{"formula": "Si(100)-2×1 with both atoms of every dimer capped by a single H", "case": "reaction Si-H* + Hf(NEtMe)4 → Si-Hf(NEtMe)3* + HNEtMe (ligand exchange on a hydrogen-ended surface), surface cell area 1.18 nm²", "xc": "transition-state theory on rev-vdW-DF2//r2SCAN+rVV10", "remark": "not checked against measurements; a lower path may exist; crowded by its periodic images; the products lie above the transition state", "log10 k (s⁻¹) for barrier crossing from the adsorbed state, 100 °C": 5.6, "log10 k (s⁻¹) for barrier crossing from the adsorbed state, 200 °C": 7.1, "log10 k (s⁻¹) for barrier crossing from the adsorbed state, 300 °C": 8.1, "log10 k (s⁻¹) for barrier crossing from the adsorbed state, 400 °C": 8.8}